Simulation summary

crystal, symmetry, method, result
titanium tritelluride, "P2₁/m, #11", r2SCAN+D4, energy of formation -0.6 eV/atom
SnRhMg₃ (011), "Cmcm, #63", DFT (r2SCAN), surface energy 1.0 J/m2